Simulation summary

| Formula | System | Method | Remark | Mean initial-state O 1s binding-energy shift (relative to the same atoms without the defect) [eV] |
|---|---|---|---|---|
| am-Ga2O3 | 13 O atoms (those within 4 Å of the defect) at an O vacancy (charge +2; the missing O was bonded to 4 Ga; nearest metals Ga at 2.1 Å, Ga at 2.2 Å, Ga at 2.3 Å, Ga at 2.5 Å and Ga at 3.4 Å) | DFT (r2SCAN) | not checked against measurements; a learned potential made the glass; without the cell's charged background, about 0.2 eV higher per unit of positive charge | 0.48 |